DFT results

Crystal & Space group & Case & Functional & Remark & Result & observed \\
\hline
Ca3Ga & Pnma & - & r2SCAN & - & volume 33.4 Å³ per atom & - \\
K3LiPr4Pd24O32 & Imm2 & - & r2SCAN & 4f moments left out & net moment 0.00 μB per atom & - \\
C10 Ca1 Th1 Y6 & No. 10 & - & r2SCAN & - & energy of formation -0.41 eV per atom & - \\
BeGa2SnAs4 & I-4 & interstitial H & r2SCAN & sensitive to the k-mesh, may include the filling of a band & binding energy of one added H atom -1.86 eV & - \\
calcite-type ScBO$_{3}$ (01-12) surface & No. 167 & - & r2SCAN & - & surface energy 1.13 J/m² & - \\
Ge1 Hf3 (310) surface & No. 86 & - & r2SCAN & - & surface energy 2.03 J/m² & - \\
Mg4MnTaN6 & C2/m & (132) surface & r2SCAN & - & work function 4.15 eV & - \\
Hf1 N3 Zn1 Zr1 & No. 160 & - & r2SCAN & - & density 7.94 g/cm³; energy above competing phases 121 meV/atom; cohesive energy 6.00 eV/atom; states at Fermi level 0.24 per eV per atom & - \\
Ac2 O9 Ti3 & No. 164 & - & the study of doping limits (r2SCAN, against HSE06's band edges) & - & p-type doping limit above the valence-band top 2.28 eV & - \\
Cl4 Li1 Nd1 (112) surface & No. 88 & - & r2SCAN+rVV10 & - & surface energy 0.38 J/m² & - \\
Sc2 W7 & No. 139 & - & r2SCAN & - & bulk modulus 167 GPa & - \\
cubic SnTe & - & - & HSE06 & - & calculated band gap 0.17 eV & band gap 0.18 eV \\
O2 Rb1 Ti1 & No. 166 & - & LDA & - & bulk modulus 137 GPa & - \\
Cl4 K1 Tl3 & No. 229 & - & r2SCAN+rVV10 & - & volume 27.1 Å³ per atom & - \\
Al1 Fe2 W8 & No. 65 & - & r2SCAN & - & calculated band gap 0.00 eV & - \\
Pr2 S2 Se1 & No. 62 & - & HSE06+D3 & - & energy above competing phases -10 meV/atom & - \\
Ag1 Ba1 S2 Se1 Y1 & No. 11 & - & a fit to the RPA's screening (on r2SCAN's bands) & - & inverse range of the screening 1.26 Å⁻¹ & - \\
Al1 Os2 Re2 V3 W2 (100) surface & No. 139 & - & r2SCAN & - & work function 4.94 eV & - \\
Be1 Te2 Zn1 & No. 115 & - & HSE06 & - & calculated least direct gap 2.83 eV; calculated band gap with spin-orbit coupling 2.15 eV; density 5.36 g/cm³; energy above competing phases 26 meV/atom & - \\
Be2 Po1 Te1 & No. 122 & H in an interstitial position (H$_\text{i}$) & r2SCAN, against HSE06's band edges & - & defect's donor level, below the conduction-band bottom 1.83 eV; defect's deepest level, from the nearer band edge 0.54 eV; defect's acceptor level, above the valence-band top 0.54 eV; formation energy of interstitial H⁺ at the valence-band top 1.63 eV & - \\
As1 Hf12 Li24 N23 & No. 146 & - & r2SCAN & - & shear modulus 112 GPa; Young's modulus 260 GPa & - \\
wurtzite BN (21-30) surface & - & - & r2SCAN & - & surface energy 2.34 J/m² & - \\
Ac1 Ag1 As2 Mg1 & No. 156 & - & r2SCAN & - & density 6.68 g/cm³; energy above competing phases -16 meV/atom; cohesive energy 3.77 eV/atom & - \\
Sc6Nb2C7 & C2 & (10-1) surface & r2SCAN & - & surface energy 1.67 J/m² & - \\
Al3 Cr1 Mo1 Si1 & No. 99 & - & r2SCAN & - & mean energy of a set of vacancies 1.70 eV & - \\
Ge1 Mg1 N2 (001) surface & No. 122 & - & r2SCAN & may be polar & surface energy 2.61 J/m² & - \\
Au1 N1 Ni3 (310) surface & No. 221 & - & PBEsol & - & surface energy 1.91 J/m² & - \\
Be1 Sb2 Sr2 & No. 62 & - & r2SCAN+rVV10 & - & volume 30.4 Å³ per atom & - \\
LaBi2O4I & P4/mmm & - & HSE06 & - & calculated band gap 1.99 eV & - \\
Hf1 Lu2 O4 S5 Zn4 (100) surface & No. 21 & - & r2SCAN & - & surface energy 0.80 J/m² & - \\
Cs1 N40 Si20 Ti2 W8 (010) surface & No. 6 & slab: large & RPBE & - & adsorption energy of O by RPBE 3.33 eV & - \\
B2 C1 Mn2 Y1 (103) surface & No. 139 & - & r2SCAN & - & work function 3.42 eV & - \\